DFT results

rVV10 predicts that a Pb-on-Ti substitution in 1T-TiSe2 (1/9 substitution) has a density of states within about 0.4 eV of the Fermi level of 0.407 states/eV per atom.
r2SCAN meta-GGA gives a neutral Al vacancy (site 2 of 2) in Ti2NbRu6Al3 (C2/m) (24-atom cell) a mean outward shift of the defect site's first shell of neighbours of -0.022 Å and a largest shift of a host atom of 0.030 Å.
PET-OMat-S (machine-learned potential) gives a neutral vacancy on the Ge sublattice (site 6 of 8) in Ti2PtPdGe2 (Pm) (48-site supercell, all Δμ = 0 relative to the elemental phases) a defect formation energy of 3.5 eV.
LAK predicts that La6AlCrO2 (Fm-3m) (remark: doubtful: it includes the strain energy of another functional's geometry) has an energy of formation of -1.3 eV per atom.
r2SCAN meta-GGA predicts that a neutral vacancy on the La sublattice (next to 6 B, 2 La and 12 Ni) in LaNi3GaB (P-31m) (36 atoms/cell) has a density of states within about 0.4 eV of the Fermi level of 0.462 states/eV per atom.
r2SCAN+D3(BJ) predicts that an I-on-At substitution in BiSAt (P21/m) (1/8 substitution) has a lattice constant a of 7.058 Å, a lattice constant b of 4.193 Å, a lattice constant c of 7.390 Å, a mean distance from the doped site to its 3 nearest neighbours of 3.283 Å and a change in volume per atom of -0.514 %.
optB86b-vdW predicts that a (0 0 1)-oriented ScMnGe surface (P4/nmm) (d_slab = 6.7 Å) has a work function of 3.3 eV.
HSE06 hybrid DFT predicts that Hf substituting for Zr in ScZr2Al (P4/mmm) (25% Hf) has a density of states within about 0.4 eV of the Fermi level of 0.847 states/eV per atom.
DFT-LDA predicts that a neutral vacancy on the Cd sublattice (site 2 of 2) in ordered Mg0.4Cd0.4Zn0.2Te (Cm) (40 atoms/cell) has a theoretical widest gap near the Fermi level of 0.939 eV and a theoretical gap between filled and empty levels of 0.000 eV.
r2SCAN+D3(BJ) gives a sheet of InSbS3 (C2/m) (1 layer) a mean electron mass of 0.55 electron masses.
GGA-PBEsol predicts that a (0 1 0)-oriented AgSnCrSe3 surface (Cmcm) (d_slab = 21.5 Å) has a density of states within about 0.2 eV of the Fermi level of 0.227 states/eV per atom, a spin polarisation near the Fermi level of 92.05 % and a largest spin moment on one atom of 2.905 μB.
r2SCAN-L gives AgOF (C2/m) a density of states within about 0.2 eV of the Fermi level of 0.780 states/eV per atom.
SevenNet-0 (machine-learned potential) predicts that Cu2HgSnS4 (Pmn21) has a volume of 22 Å³ per atom.
DFT-LDA predicts that Sb substituting for As in La4GeAs2 (I-42d) (1 in 8) has a density of states within about 0.4 eV of the Fermi level of 0.781 states/eV per atom.
r2SCAN+D3(BJ)-ATM predicts that a Si-on-P substitution (next to 4 Al) in In3Al3P2As4 (P3m1) (1/6 substitution) (remark: doubtful: the moment doesn't fit the electron count, so bands are partly filled on this k-mesh) has a net spin moment of the cell of 0.555 μB and a largest spin moment on one atom of 0.054 μB.
r2SCAN+rVV10 predicts that BaNi4O8 (R-3m) (remark: doubtful: the cell's symmetry or starting geometry may have kept it from a lower structure) has a density of states within about 0.4 eV of the Fermi level of 0.389 states/eV per atom, a spin polarisation near the Fermi level of 13.75 % and a largest spin moment on one atom of 1.647 μB.
HSE06 hybrid DFT predicts that HgGa2Se3Te (P1) has a lattice constant a of 5.888 Å, a lattice constant b of 5.972 Å and a lattice constant c of 6.860 Å.
vdW-DF3-opt1 gives a (11-20)-oriented Ta3MoGa2C2 surface (P3m1) (d_slab = 6.2 Å) a work function of 4.1 eV.
PET-OMat-S (machine-learned potential) gives a (1 1 0)-oriented ScAg8 surface (I4/mmm) (d_slab = 18.3 Å) a surface energy of 0.7 J/m².
WC predicts that a (1 1 0)-oriented AgInSn surface (F-43m) (d_slab = 7.0 Å) has a work function of 4.1 eV.
r2SCAN meta-GGA predicts that a neutral Cl vacancy in Rb2GeCl4Br2 (I4/mmm) (36-atom cell) has a net spin moment of the cell of 1 μB and a largest spin moment on one atom of 0.227 μB.
r2SCAN+rVV10+SOC predicts that Cu substituting for Mg (next to 8 Mg and 6 Zn) in Mg4Zn3 (R-3) (1 in 16) has a substitution energy of -0.3 eV.
SG4 gives a Bi-on-Te substitution in Ag2CdSiSe2Te2 (Fmm2) (1/8 substitution) (remark: doubtful: it includes the strain energy of another functional's geometry) a substitution energy of 1.1 eV.
r2SCAN+SOC predicts that a Ta-on-Hf substitution (9-fold site) in Hf3CuGa3 (C2/m) (1/18 substitution) has a density of states within about 0.4 eV of the Fermi level of 0.522 states/eV per atom.